Computed values

Crystal & Symmetry & Case & Method & Result \\
\hline
Zr4Cu2In5 & P2/m & (10-2) surface & r2SCAN meta-GGA & E_surf 1.29 J/m2 \\
Bi3FeMo2O12 & C2/c & - & r2SCAN meta-GGA & maximum local moment m_max 3.74 μ_B; magnetic polarization J 0.00 T; energy of the lowest non-ferromagnetic order relative to the ferromagnetic state -6 meV per magnetic atom \\
La2TeS2 & P-3m1, no. 164 & - & HSE06+D3 & ΔE_f -2.33 eV atom⁻¹ \\
V2WO8 & Cm, no. 8 & (0 1 0) facet & r2SCAN meta-GGA & E_surf 0.81 J/m2 \\
zinc-blende ZnTe & - & - & full matrix elements in PBEsol, on HSE06's bands & mobility of electrons from a full-matrix-element calculation 1300 cm² V⁻¹ s⁻¹; hole mobility calculated with full matrix elements 150 cm² V⁻¹ s⁻¹ \\
Tc8Co & I4/mmm, no. 139 & - & r2SCAN meta-GGA & elastic shear modulus 136 GPa; Young's modulus E 354 GPa \\
InGa2N3 & Cmc2_1, no. 36 & - & perturbation theory (r2SCAN) & high-frequency dielectric constant used as input to AMSET 6.1 \\
Pd5Se4 & P2_1/c, no. 14 & - & r2SCAN meta-GGA & hyperbolic bandwidth 0.00 eV; chroma C* 8; CIELAB L* 80; redness (a*) 1; CIELAB b* 8; minimum plasma energy over polarizations 2.52 eV \\